Q: What does r²SCAN+SOC give for the (11$\bar{2}$0) face of Al$_2$InPSb$_2$ [P3m1, #156] (film 4.3 angstroms in thickness)?
A: The ionisation energy is 5.48 eV.

Task: estimate the rev-vdW-DF2 result for a 2D sheet of ZnPS$_3$ [R$\bar{3}$, #148] (1 layer thick).
Answer: ionisation energy 6.21 eV

Q: What does PBEsol+D3 give for the (001) face of RbSb$_2$Se$_4$ [P$\bar{1}$, #2] (film 9.3 angstroms in thickness)?
A: The ionisation energy is 4.95 eV.

Task: estimate the HISS result for a neutral Cl vacancy in a sheet of CaOCl (24-atom cell) (remark: doubtful).
Answer: ionisation energy 8.29 eV

Q: What does HISS+SOC give for the (010) face of CdAg$_2$SiS$_3$Se [Cm, #8] (film 11.7 angstroms in thickness)?
A: The ionisation energy is 6.83 eV.

Task: estimate the r2SCAN result for the (100) face of AgYS$_2$ [C2, #5] (film 10.0 angstroms in thickness).
Answer: ionisation energy 6.25 eV

Q: What does PBEsol give for the (11$\bar{2}$0) face of CaRbCO$_3$F [P$\bar{6}$m2, #187] (film 10.2 angstroms in thickness)?
A: The ionisation energy is 5.58 eV.

Q: What does HISS give for a 2D sheet of GeI$_2$ [R$\bar{3}$m, #166] (1 layer thick)?
A: The ionisation energy is 6.57 eV.